Simulation summary

1. amorphous In-Ga-Zn-O (In:Ga:Zn = 5:1:6), O atom (bonded to 2 In and 2 Zn; 3.59 Å from the defect) at interstitial H (charge +1; as a hydroxyl; nearest metals Zn at 2.4 Å, Ga at 2.6 Å, Zn at 2.6 Å, Zn at 2.7 Å and In at 2.8 Å): HSE06 on r2SCAN geometries (remark: such values missed their lab check; a learned potential made the glass) quadrupole coupling C_Q of ¹⁷O 1.80 MHz